Simulation summary

CaLa2S2F4 (I4/mmm, #139) by DFT (r2SCAN) -> energy above hull 5 meV/atom, cohesive energy 5.87 eV/atom, density 4.90 g/cm³
ZrPO4 (Cm) by DFT (r2SCAN) -> vibrational free energy (50 K) 85 meV/atom, vibrational free energy (100 K) 83 meV/atom, vibrational free energy (200 K) 76 meV/atom, vibrational free energy (298 K) 62 meV/atom, vibrational free energy (600 K) -14 meV/atom, vibrational free energy (1000 K) -168 meV/atom
SrGeS2 (Pmc2_1, #26), for T = 600 K by DFT (r2SCAN) -> frequency below which heat is carried (50%) 52 cm-1, frequency below which heat is carried (90%) 147 cm-1
Ca6HfO8 (Fm-3m, #225), for T = 600 K by DFT (r2SCAN) -> lattice thermal conductivity 3.7 W/(m K), isotopically pure lattice thermal conductivity 3.7 W/(m K), lattice thermal conductivity in 100 nm grains 2.8 W/(m K), lattice thermal diffusivity 1.4 mm²/s, isochoric heat capacity 2.73 MJ/(m³ K), heat capacity weighted anharmonic linewidth percent of frequency 4.3